{"formula": "amorphous InGaZnO4 (cooled at 3 K/ps)", "case": "O atom (neighbours Ga at 1.81 Å (which has 4 O), In at 2.13 Å (6 O), In at 2.20 Å (5 O), In at 2.63 Å (5 O); 2.5 Å from the defect) at an O vacancy (charge 0; the missing O was bonded to 2 In and 1 Ga; nearest metals Ga at 1.5 Å, In at 1.8 Å, In at 2.4 Å, Zn at 3.2 Å and Zn at 3.2 Å)", "xc": "HSE06 ΔSCF on r²SCAN geometries", "remark": "not checked against measurements; a learned potential made the glass", "O 1s core-level binding energy shift relative to the O average in the defect-free film [eV]": 0.14}